Computed values

MnN2H4 (space group #72) / DFT-r2SCAN / E_f -0.36 eV per atom